First-principles data

crystal & symmetry & system & method & result \\
\hline
Ta₂NbN₃ & P-6 & +1% biaxial strain in the (0001) plane, other dimensions held & SevenNet-l3i5 (machine-learned potential) & elastic strain energy 4.548 meV per atom; average of the two in-plane principal stresses (tension taken as positive) 6.176 GPa \\
MgAl₃B₈ & Pmmm & +1.2% biaxial strain in the (001) plane & PET-MAD-S 1.6 (machine-learned potential) & elastic strain energy 3.208 meV per atom; average of the two in-plane principal stresses (tension taken as positive) 4.917 GPa \\
InGaAlP₃ & Imm2 & +3% biaxial strain in the (001) plane, other dimensions held & PET-OMAD-S (machine-learned potential) & elastic strain energy 19.36 meV per atom; average of the two in-plane principal stresses (tension taken as positive) 4.433 GPa \\
Hf₄ZrW₃C₈ & Cm & +2.4% biaxial strain in the (001) plane, other dimensions held & SevenNet-0 (machine-learned potential) & elastic strain energy 23.36 meV per atom; average of the two in-plane principal stresses (tension taken as positive) 12.55 GPa \\
InCuGa₂O₄ & P-6m2 & +3.38% shear strain between [0001] and [11-20] & SevenNet-l3i5+D3(BJ) (machine-learned potential) & elastic strain energy 0.866 meV per atom; shear stress component 0.685 GPa \\
PbSb2O6-type SrSb2O6 & P-31m & +3% biaxial strain in the (0001) plane, other dimensions held & CHGNet 0.3.0 (machine-learned potential) & elastic strain energy 19.62 meV per atom; average of the two in-plane principal stresses (tension taken as positive) 6.580 GPa \\
Ge2Bi2Te5 & R3m & -1.5% uniaxial strain along [1-100], other dimensions held & rev-vdW-DF2 & elastic strain energy 1.604 meV per atom; σ (uniaxial, tension positive) -1.022 GPa \\
W₂MoSi₆ & C222 & +4.5% uniaxial strain along [100] & PBEsol & elastic strain energy 29.53 meV per atom; σ (uniaxial, tension positive) 15.10 GPa \\